DFT results

| Compound | Symmetry | Theory | Result |
|---|---|---|---|
| FrLiZnTe₂ | I4̄m2, #119 | r²SCAN+rVV10 | basal-plane hole effective mass 0.61 mₑ; hole eff. mass (c direction) 2.9 mₑ |
| ZrVMn | Amm2, #38 | DFT-r2SCAN | average partial charge on zirconium by Bader partitioning 1.10 e; average partial charge on vanadium by Bader partitioning -0.23 e; average partial charge on manganese by Bader partitioning -0.87 e |